With r2SCAN, we obtain for Nb₄Fe₄Si₇ [I4/mmm] a shear modulus of 128 GPa, a Young's modulus of 315 GPa, a Poisson ratio of 0.23, a density of 6.63 g/cm³, a hydrostatic bulk modulus of 193 GPa and a universal anisotropy index of 0.06.

With r2SCAN, we obtain for Pd2Cu2Zn7 [Imm2] a resistivity times mean free path along worst axis of 11.7 ×10⁻¹⁶ Ω m².

With r2SCAN, we obtain for BaCd₂Ti₂O₇ [Imm2] a volume of 14.3 Å³/atom.

With r2SCAN, we obtain for CaAgZn₂Ga₂ [P3̄m1] a permittivity at 633 nm (ε1) of -8.5 and a permittivity at 633 nm (ε2) of 21.

With r2SCAN+rVV10, we obtain for Rb₃TaTe₂S₂ [Fmm2] a distance to the next valence band of 0.28 eV.

Calculations on Ba₂GeSb₂ [P2₁/c] with r2SCAN+rVV10 yield an electron mass (at 7° from c) of 0.25 m_e, an electron mass (along b) of 0.91 m_e and an electron mass (at 7° from the normal to the bc plane) of 1.3 m_e.

With r2SCAN, we obtain for Cu3Sn [I4/mmm] a formation energy of 0.07 eV/atom. When Cu3Sn (phase not stated) is measured, the formation enthalpy is -8 kcal/mol (298 K).

Calculations on Li₃NdTb₂Se₆ [C2/m] with r2SCAN yield a hole mass (normal to the ab plane) of 0.34 m_e, a hole mass (along b) of 1.9 m_e and a hole mass (along a) of 1.9 m_e.